With HSE06 ΔSCF on r²SCAN+rVV10 geometries, we obtain for an O atom (in a molecule with no bond to the surface; bonded to H and P; donating an H bond to O) of intact adsorbed BuPO3H2 on OH-terminated amorphous SiO2 (4.1 OH nm⁻²) (adsorption density 0.69 nm⁻²) (remark: not checked against measurements; one small patch, and a learned potential made the glass; the surface is metastable, as it has a lower form) a core-level O 1s binding-energy shift (relative to O bonded to H and P in gaseous BuPO3H2) of -0.65 eV.

Calculations on an O atom (bonded to 3 Hf at 2.03 to 2.10 Å; 6.3 Å into the amorphous HfO2 from the interface) in a stack of single-layer WS2 with an amorphous HfO2 overlayer with PBEsol ΔSCF on HSE06+D3(BJ) geometries (remark: atoms' shifts narrowly missed their lab check; one small model of the interface) yield an O 1s XPS peak shift towards higher binding energy from the average position inside the amorphous HfO2 of 0.00 eV, an initial-state O 1s core-level shift with respect to the average line position inside the a-HfO2 of -0.05 eV and a final-state (relaxation) component of the O 1s chemical shift referenced to the mean peak position inside the amorphous HfO2 of 0.05 eV.

With r²SCAN ΔSCF, we obtain for an O atom (bonded to 1 Mg at 1.96 Å and 2 Hf at 1.96 to 2.06 Å; bonded to the added Mg; 4.2 Å into the monoclinic HfO2(010) from the electrode's outer plane) at Mg on Hf's site (3.2 Å into the monoclinic HfO2(010) from the electrode's outer plane) in a stack of stack of HfO2 (monoclinic, (010) orientation) between TiN(001) electrodes with its oxygen content raised by 3.7 atoms/nm² (remark: atoms' shifts narrowly missed their lab check; one small model of the interface) an EB(O 1s, with defect) − EB(O 1s, same atom without defect) of -0.48 eV.

With HSE06 ΔSCF on r²SCAN geometries, we obtain for v_{O}-H_{i} in baddeleyite-type hafnium oxide (charge +1, on the O site with 3 Hf at 2.04 to 2.14 Å, atom: O with 4 Hf at 2.13 to 2.30 Å, 2.4 Å from the defect) (remark: such values missed their lab check; the H fills the vacancy) an O 1s binding energy shift with respect to the corresponding site in the pristine bulk of 0.46 eV and an O 1s XPS chemical shift vs. the mean of all oxygen sites in the defect-free crystal of 0.72 eV.

Calculations on an O atom (neighbours Ga at 1.81 Å (which has 4 O), In at 2.13 Å (6 O), In at 2.18 Å (4 O); 2.62 Å from the defect) at an O vacancy holding one H (charge +1; as H on metal; the missing O was bonded to 3 In and 1 Ga; nearest metals In at 2.1 Å, Ga at 2.2 Å, In at 2.3 Å, In at 2.7 Å and Zn at 3.0 Å) in non-crystalline In–Ga–Zn oxide with [In]:[Ga]:[Zn] = 4:1:1 with LAK ΔSCF on r²SCAN geometries (remark: not checked against measurements; a learned potential made the glass; without the cell's charged background, about 0.2 eV higher per unit of positive charge) yield an O 1s chemical shift in binding energy, referenced to the average of all O sites in the defect-free film of 0.08 eV.

Calculations on an O atom (neighbours In at 2.13 Å (which has 6 O), In at 2.16 Å (6 O), In at 2.16 Å (6 O), In at 2.18 Å (6 O)) in a-In-Ga-O (cation ratio In:Ga = 3:1) (pristine, quenched model 1) with r²SCAN ΔSCF (remark: not checked against measurements; a learned potential made the glass) yield an O 1s chemical shift in binding energy, referenced to the average of all O sites in the defect-free film of 0.27 eV.

With r²SCAN ΔSCF on r²SCAN+rVV10 geometries, we obtain for an O atom (bonded to H and C, and to W of the surface) of intact adsorbed BuOH on bare W(110) slab (adsorption density 0.88 nm⁻²) (remark: not checked against measurements) a core-level O 1s binding-energy shift (relative to O bonded to H and C in gaseous BuOH, after adding the adsorbate-free surface's work function) of -0.21 eV, an initial-state part of the O 1s shift (relative to O bonded to H and C in gaseous BuOH, after adding the adsorbate-free surface's work function) of 3.02 eV and a final-state (screening) part of the O 1s shift (relative to O bonded to H and C in gaseous BuOH, after adding the adsorbate-free surface's work function) of -3.23 eV.

Calculations on an O atom (neighbours Ga at 1.91 Å (which has 5 O), Ga at 1.91 Å (5 O), In at 2.08 Å (5 O); 2.5 Å from the defect) at interstitial H (charge -1; as H on metal; nearest metals Ga at 1.6 Å, In at 1.9 Å, Ga at 2.7 Å, Zn at 3.1 Å and Ga at 3.2 Å) in amorphous In-Ga-Zn oxide (In:Ga:Zn = 2:2:1) with HSE06 ΔSCF on r²SCAN geometries (remark: not checked against measurements; a learned potential made the glass; usually not the lowest form at this charge; without the cell's charged background, about 0.2 eV higher per unit of positive charge) yield an O 1s chemical shift in binding energy, referenced to the average of all O sites in the defect-free film of -0.65 eV.

Calculations on an O atom (neighbours Ga at 1.82 Å (which has 4 O), Ga at 1.86 Å (4 O), In at 2.23 Å (6 O); 2.54 Å from the defect) at an O vacancy holding one H (charge +1; as H on metal; the missing O was bonded to 1 In, 1 Ga and 2 Zn; nearest metals Ga at 2.0 Å, Zn at 2.2 Å, Zn at 2.4 Å, In at 3.0 Å and Ga at 3.1 Å) in amorphous InGaZnO4 with r²SCAN ΔSCF (remark: not checked against measurements; a learned potential made the glass; without the cell's charged background, about 0.2 eV higher per unit of positive charge) yield an O 1s chemical shift in binding energy, referenced to the average of all O sites in the defect-free film of 0.51 eV.

With r²SCAN ΔSCF, we obtain for the point defect N_{O} in rhombohedral lanthanum aluminate (charge +3, atom: O with 1 N at 1.51 Å, 1 Al at 1.96 Å and 3 La at 2.47 to 2.85 Å, 1.5 Å from the defect) (remark: such values missed their lab check) an O 1s XPS chemical shift relative to the defect-free host of 2.65 eV, an O 1s BE shift due to initial-state effects, relative to the perfect lattice of 2.89 eV and a final-state term of the O 1s CLS (referenced to the defect-free bulk) of -0.24 eV.

Calculations on an O atom (neighbours Ga at 1.80 Å (which has 4 O), Zn at 1.87 Å (4 O), In at 2.14 Å (6 O)) in non-crystalline In–Ga–Zn oxide with [In]:[Ga]:[Zn] = 1:1:2 (pristine, quenched model 4) with r²SCAN ΔSCF (remark: not checked against measurements; a learned potential made the glass) yield an O 1s chemical shift in binding energy, referenced to the average of all O sites in the defect-free film of 0.20 eV.

With LAK ΔSCF on r²SCAN geometries, we obtain for an O atom (neighbours Ga at 1.84 Å (which has 4 O), Ga at 1.86 Å (5 O), In at 2.40 Å (6 O); 2.36 Å from the defect) at interstitial H (charge -1; as H on metal; nearest metals Ga at 1.5 Å, Ga at 2.2 Å, Ga at 2.8 Å, Ga at 3.1 Å and Ga at 3.7 Å) in amorphous In-Ga oxide (In:Ga = 1:2) (remark: not checked against measurements; a learned potential made the glass; usually not the lowest form at this charge; includes a lasting rearrangement of the glass; without the cell's charged background, about 0.2 eV higher per unit of positive charge) an O 1s chemical shift in binding energy, referenced to the average of all O sites in the defect-free film of -0.49 eV.

With r²SCAN ΔSCF, we obtain for an O atom (neighbours Zn at 1.94 Å (which has 4 O), In at 2.03 Å (5 O), Zn at 2.06 Å (4 O), Zn at 2.09 Å (6 O); 2.53 Å from the defect) at interstitial H (charge -1; as H on metal; nearest metals Zn at 1.7 Å, Zn at 1.7 Å, Zn at 2.9 Å, In at 2.9 Å and Zn at 3.1 Å) in a-In-Zn-O (cation ratio In:Zn = 1:3) (remark: not checked against measurements; a learned potential made the glass; usually not the lowest form at this charge; without the cell's charged background, about 0.2 eV higher per unit of positive charge) an O 1s chemical shift in binding energy, referenced to the average of all O sites in the defect-free film of -0.52 eV.

With PBEsol ΔSCF on r²SCAN+rVV10 geometries, we obtain for an O atom (bonded to H, and to Ti of the surface) of intact adsorbed OH on fully oxygen-covered TiN(111), with the O adatoms extending the N sublattice and a third of them carrying H (adsorption density 1.08 nm⁻²) (remark: not checked against measurements; an idealized termination; at best metastable, as a reacted form is lower; a bond of the surface opens) a work-function-corrected O 1s binding energy shift vs. O with 2 bonded H neighbours in H2O vapour (Φ of the adsorbate-free surface added) of -4.01 eV.

Calculations on an O atom (of a hydroxyl; neighbours Zn at 1.98 Å (which has 4 O), In at 2.16 Å (5 O), Zn at 2.33 Å (4 O); H at 1.014 Å; 1.01 Å from the defect) at an O vacancy holding two H (charge +2; as one H on metal and a hydroxyl; the missing O was bonded to 1 In and 2 Zn; nearest metals Zn at 1.9 Å, In at 2.2 Å, Zn at 2.4 Å, In at 3.1 Å and Zn at 3.6 Å) in non-crystalline In–Ga–Zn oxide with [In]:[Ga]:[Zn] = 2:1:3 with LAK ΔSCF on r²SCAN geometries (remark: a learned potential made the glass; without the cell's charged background, about 0.2 eV higher per unit of positive charge) yield an O 1s chemical shift in binding energy, referenced to the average of all O sites in the defect-free film of 1.25 eV.

Calculations on an O atom (bonded to 2 Si at 1.63 to 1.65 Å with an angle of 153°; 3.2 Å from the defect's centre; 0.9 Å into the amorphous SiO2 from the interface) at an N dangling bond (backed by two Si) with Se in place of the N (charge 0; 2.1 Å into the amorphous SiO2 from the interface) in a stack of nitrided SiO2/Si(001) with PBEsol ΔSCF on HSE06 geometries (remark: atoms' shifts narrowly missed their lab check; one small model of the interface) yield an O 1s binding energy shift relative to the average inside the defect-free amorphous SiO2 of -0.71 eV, an O 1s binding energy shift due to initial-state effects, relative to the line averaged over the interior of the amorphous SiO2 before the defect is introduced of 0.26 eV and a core-hole screening part of the oxygen 1s XPS peak shift from the mean position inside the defect-free amorphous SiO2 layer of -0.97 eV.

With PBEsol ΔSCF on r²SCAN geometries, we obtain for an O atom (bonded to 2 Hf at 2.02 to 2.07 Å and 1 Zr at 2.14 Å; 3.5 Å into the orthorhombic Hf0.5Zr0.5O2 from the electrode's outer plane that the polarization points away from) in a stack of TiN(111)/orthorhombic Hf0.5Zr0.5O2/TiN(111) stack (remark: atoms' shifts narrowly missed their lab check; one small model of the interface; the stack's own moments are left out; the shift's zero is unsure by a few tenths of an eV) an O 1s binding energy shift with respect to the average peak position in orthorhombic Hf0.5Zr0.5O2 at 3–5.5 Å from the metal of -0.28 eV, an initial-state part of the O 1s shift (relative to the mean line 3 to 5.5 Å from the metal in the orthorhombic Hf0.5Zr0.5O2) of -0.30 eV and a final-state (screening) part of the O 1s shift (relative to the mean line 3 to 5.5 Å from the metal in the orthorhombic Hf0.5Zr0.5O2) of 0.02 eV.

Calculations on an O atom (neighbours Ga at 1.92 Å (which has 3 O), In at 2.13 Å (6 O), In at 2.16 Å (5 O); 3.0 Å from the defect) at an O vacancy (charge 0; the missing O was bonded to 3 In and 1 Ga; nearest metals Ga at 1.4 Å, In at 1.8 Å, In at 2.3 Å, In at 2.9 Å and Ga at 3.7 Å) in non-crystalline In–Ga–Zn oxide with [In]:[Ga]:[Zn] = 3:2:1 with LAK ΔSCF on r²SCAN geometries (remark: not checked against measurements; a learned potential made the glass; the structure isn't a minimum in HSE06) yield an O 1s chemical shift in binding energy, referenced to the average of all O sites in the defect-free film of -0.19 eV.

With r²SCAN ΔSCF, we obtain for an O atom (neighbours Ga at 1.86 Å (which has 4 O), Ga at 1.88 Å (4 O), Zn at 1.95 Å (4 O); 2.39 Å from the defect) at an O vacancy (charge 0; the missing O was bonded to 2 In, 1 Ga and 1 Zn; nearest metals In at 1.8 Å, In at 1.9 Å, Ga at 2.2 Å, Zn at 2.5 Å and Ga at 3.6 Å) in non-crystalline In–Ga–Zn oxide with [In]:[Ga]:[Zn] = 1:3:2 (remark: not checked against measurements; a learned potential made the glass) an O 1s chemical shift in binding energy, referenced to the average of all O sites in the defect-free film of 0.35 eV.

With HSE06 ΔSCF on r²SCAN geometries, we obtain for an O atom (neighbours Ga at 1.89 Å (which has 4 O), Zn at 1.99 Å (4 O), Ga at 1.99 Å (4 O), In at 2.29 Å (5 O); 2.43 Å from the defect) at interstitial H (charge -1; as H on metal; nearest metals Ga at 1.7 Å, In at 2.1 Å, In at 2.4 Å, Zn at 2.8 Å and In at 3.0 Å) in non-crystalline In–Ga–Zn oxide with [In]:[Ga]:[Zn] = 1:2:1 (remark: not checked against measurements; a learned potential made the glass; usually not the lowest form at this charge; includes a lasting rearrangement of the glass; without the cell's charged background, about 0.2 eV higher per unit of positive charge) an O 1s chemical shift in binding energy, referenced to the average of all O sites in the defect-free film of -0.33 eV.

With HSE06 ΔSCF on r²SCAN geometries, we obtain for the O atom (of those within 4 Å) whose 1s level changes most at an O vacancy holding one H (charge +1) in a-In-Zn-O (cation ratio In:Zn = 1:2) (remark: not checked against measurements; a learned potential made the glass; without the cell's charged background, about 0.2 eV higher per unit of positive charge; some sites include a lasting rearrangement of the glass) an O 1s ⟨ΔEb⟩ over 6 sites (zero at the mean O binding energy of the film without defects) of 0.13 eV, a XPS binding-energy shift of O 1s from the oxygen average in the defect-free film (lowest value among 6 sites) of -0.20 eV and a maximum ΔEB(O 1s) over 6 sites, referenced to the mean for O in the defect-free film of 0.47 eV.

Calculations on an O atom (bonded to 1 Si at 1.67 Å, 1 Al at 1.95 Å and 1 Ga at 2.20 Å; 0.8 Å into the amorphous SiO2 from the interface at the metal face (0001) of Al0.25Ga0.75N) in a stack of SiO2/Al0.25Ga0.75N structure with polar interfaces with r²SCAN ΔSCF on HSE06 geometries (remark: atoms' shifts narrowly missed their lab check; one small model of the interface) yield an O 1s XPS peak shift towards higher binding energy from the average position inside the amorphous SiO2 of -0.26 eV.

With LAK ΔSCF on r²SCAN geometries, we obtain for an O atom (neighbours Zn at 1.98 Å (which has 4 O), Zn at 2.00 Å (4 O), In at 2.04 Å (4 O); 3.4 Å from the defect) at interstitial H (charge -1; as H on metal; nearest metals Zn at 1.6 Å, In at 2.0 Å, Zn at 3.0 Å, Ga at 3.1 Å and Zn at 3.2 Å) in non-crystalline In–Ga–Zn oxide with [In]:[Ga]:[Zn] = 5:1:6 (remark: not checked against measurements; a learned potential made the glass; usually not the lowest form at this charge; without the cell's charged background, about 0.2 eV higher per unit of positive charge) an O 1s chemical shift in binding energy, referenced to the average of all O sites in the defect-free film of -0.19 eV.

With HSE06 ΔSCF on r²SCAN geometries, we obtain for Ga on Hf's site next to interstitial H in HfZrO4 (space group Pc) (polar orthorhombic phase, Hf and Zr in alternate (001) planes, charge 0, atom: O with 1 H at 0.98 Å, 1 Ga at 2.04 Å, 1 Hf at 2.36 Å and 1 Zr at 2.38 Å, 1.0 Å from the defect) (remark: such values missed their lab check) an O 1s binding energy shift with respect to the corresponding site in the pristine bulk of 1.86 eV and an O 1s XPS chemical shift vs. the mean of all oxygen sites in the defect-free crystal of 1.62 eV.